With r2SCAN+rVV10, we obtain for Rb5UTe5 (C2/m) a nearest neighbours (U–Te) of 2.95 Å and a nearest neighbours (Rb–Te) of 3.44 Å.

Calculations on rhombohedral CuLiNb₂O₆ (R3) with r2SCAN meta-GGA yield a nearest neighbours (Nb–O) of 1.88 Å, a nearest neighbours (Cu–O) of 1.98 Å and a nearest neighbours (Li–O) of 2.04 Å.

With r2SCAN+U, we obtain for triclinic Li₄Mn₃O₇ (P1̄) a nearest neighbours (Mn–O) of 1.90 Å and a nearest neighbours (Li–O) of 2.00 Å.

Calculations on monoclinic CeNa₂NpSe₄ (P2/m) with r2SCAN+rVV10 yield a nearest neighbours (Np–Se) of 2.94 Å, a nearest neighbours (Ce–Se) of 2.97 Å and a nearest neighbours (Na–Se) of 3.03 Å.

With r2SCAN meta-GGA, we obtain for trigonal Cu₂GdLaO₄ (P3̄m1) a nearest neighbours (Cu–O) of 1.80 Å, a nearest neighbours (Gd–O) of 2.36 Å and a nearest neighbours (La–O) of 2.41 Å.

With r2SCAN meta-GGA, we obtain for orthorhombic PdPt₂Ti₃ (Cmmm) a nearest neighbours (Ti–Pt) of 2.77 Å and a nearest neighbours (Ti–Pd) of 2.78 Å.

Calculations on LiCaPdF6 (P42nm) with r2SCAN meta-GGA yield a nearest neighbours (Pd–F) of 1.93 Å, a nearest neighbours (Li–F) of 1.99 Å and a nearest neighbours (Ca–F) of 2.18 Å.

With r2SCAN meta-GGA, we obtain for monoclinic Al₃CaO₇Y (P2₁) a nearest neighbours (Al–O) of 1.73 Å, a nearest neighbours (Y–O) of 2.28 Å and a nearest neighbours (Ca–O) of 2.36 Å.

With r2SCAN meta-GGA, we obtain for SrZnGa2Sn (Imm2) a nearest neighbours (Zn–Ga) of 2.46 Å, a nearest neighbours (Zn–Sn) of 2.71 Å and a nearest neighbours (Sr–Ga) of 3.41 Å.

Calculations on orthorhombic Ca₂LaS₃ (Immm) with r2SCAN meta-GGA yield a nearest neighbours (Ca–S) of 2.83 Å and a nearest neighbours (La–S) of 2.89 Å.

With r2SCAN+rVV10, we obtain for triclinic BaF₁₂Rh₂ (P1̄) a nearest neighbours (Rh–F) of 1.80 Å and a nearest neighbours (Ba–F) of 2.74 Å.

With r2SCAN+rVV10, we obtain for monoclinic Br₅GaNa₄ (C2/m) a nearest neighbours (Na–Br) of 2.94 Å and a nearest neighbours (Ga–Br) of 3.07 Å.

With r2SCAN meta-GGA, we obtain for RbAu4In6 (P-6m2) a nearest neighbours (Au–In) of 2.84 Å and a nearest neighbours (Rb–In) of 3.59 Å.

Calculations on monoclinic CuKSe₃ (C2/c) with r2SCAN+rVV10 yield a nearest neighbours (Cu–Se) of 2.44 Å, a nearest neighbours (Se–Se) of 2.52 Å and a nearest neighbours (K–Se) of 3.26 Å.

Calculations on monoclinic Ge₇La₃Pd₂ (P2/m) with r2SCAN meta-GGA yield a nearest neighbours (Pd–Ge) of 2.48 Å, a nearest neighbours (Ge–Ge) of 2.59 Å and a nearest neighbours (La–Ge) of 3.12 Å.

With r2SCAN meta-GGA, we obtain for tetragonal CmIr₂P₂ (P4/nmm) a nearest neighbours (Ir–P) of 2.34 Å and a nearest neighbours (Cm–P) of 3.10 Å.